DFT results

* SrPb2 [P-3m1]: PBEsol bulk modulus B 34 GPa
* monoclinic U2BiSbTe2 [P2_1/m, #11], 2 + 2 superlattice: MACE-MPA-0 (machine-learned potential) bulk modulus B 59 GPa
* orthorhombic ordered Hf0.5Ti0.5Ag [Pmm2, #25], 3 + 3 superlattice: MACE-MPA-0 (machine-learned potential) bulk modulus B 121 GPa
* orthorhombic Cr2Ru5Rh5 [Pmma, #51], 2 + 2 superlattice: SevenNet-0 (machine-learned potential) (remark: doubtful: it relaxed to a cell whose proportions differ from the given one's by over 8%) bulk modulus B 159 GPa
* cubic HfMn4Zn [F-43m, #216]: PBEsol bulk modulus B 222 GPa
* orthorhombic Ag2CuNi [Cmm2, #35], 2 + 2 superlattice: EAM (force field) bulk modulus B 114 GPa
* monoclinic Hf2CoNi [P2_1/m, #11]: MACE-MPA-0 (machine-learned potential) bulk modulus B 141 GPa
* Al2AsP [P-6m2], 1 + 1 superlattice: GFN1-xTB (tight binding) bulk modulus B 84 GPa
* monoclinic LaGdTa2O8 [P2, #3], 1 + 1 superlattice: MACE-MPA-0 (machine-learned potential) bulk modulus B 131 GPa
* NaLiTi2S4 [P21/m], 2 + 2 superlattice: SevenNet-l3i5 (machine-learned potential) bulk modulus B 59 GPa
* rhombohedral ZnSiO3 [R3c, #161]: SevenNet-0 (machine-learned potential) bulk modulus B 215 GPa; vs experimental value: ZnSiO3 (high-pressure P21/c clinopyroxene): bulk modulus = 68 GPa (high-pressure phase, K0 referred to zero pressure)
* Mn2Co4SiGe [P4/mmm], 1 + 1 superlattice: LDA bulk modulus B 255 GPa